r2SCAN run on TlCr3Se5 (C2/m) finished: pressure derivative of the band gap = -27.5 meV/GPa, computed ∂Eg/∂(ln V) = 1.23 eV, computed volume deformation potential of the minimum direct band gap = 0.30 eV, normalized volume derivative of the magnetic moment, (V/M)(dM/dV) = 0.33, bulk modulus = 44.9 GPa
r2SCAN+U run on CoO6TeZn2 (C2/c, no. 15) finished: pressure derivative of the band gap = 18.2 meV/GPa, computed ∂Eg/∂(ln V) = -2.79 eV, computed volume deformation potential of the minimum direct band gap = -2.79 eV, normalized volume derivative of the magnetic moment, (V/M)(dM/dV) = 0.00, bulk modulus = 153 GPa
r2SCAN+rVV10 run on C6H6IKO4S (P21/c, no. 14) finished: pressure derivative of the band gap = -54.7 meV/GPa, computed ∂Eg/∂(ln V) = 0.67 eV, computed volume deformation potential of the minimum direct band gap = 0.65 eV, bulk modulus = 12.2 GPa
r2SCAN run on CaIrO6Ti (P-31c, no. 163) finished: pressure derivative of the band gap = -6.1 meV/GPa, computed ∂Eg/∂(ln V) = 0.63 eV, computed volume deformation potential of the minimum direct band gap = 0.39 eV, normalized volume derivative of the magnetic moment, (V/M)(dM/dV) = 0.08, bulk modulus = 103 GPa
r2SCAN run on Cu2HgO4 (I41/a) finished: pressure derivative of the band gap = -0.5 meV/GPa, computed ∂Eg/∂(ln V) = 0.06 eV, computed volume deformation potential of the minimum direct band gap = -0.04 eV, bulk modulus = 136 GPa
r2SCAN+U run on Cu2CoO3 (Pmmn) finished: pressure derivative of the band gap = 2.7 meV/GPa, computed ∂Eg/∂(ln V) = -0.27 eV, computed volume deformation potential of the minimum direct band gap = 0.33 eV, normalized volume derivative of the magnetic moment, (V/M)(dM/dV) = 0.16, bulk modulus = 98.3 GPa
r2SCAN run on Nd3O7Ta (C2221, no. 20) (remark: 4f levels left out) finished: pressure derivative of the band gap = 3.0 meV/GPa, computed ∂Eg/∂(ln V) = -0.40 eV, bulk modulus = 132 GPa
r2SCAN+U run on Fe3O8Si2 (P21/c, no. 14) finished: pressure derivative of the band gap = -3.5 meV/GPa, computed ∂Eg/∂(ln V) = 0.44 eV, computed volume deformation potential of the minimum direct band gap = 0.32 eV, normalized volume derivative of the magnetic moment, (V/M)(dM/dV) = 0.09, bulk modulus = 125 GPa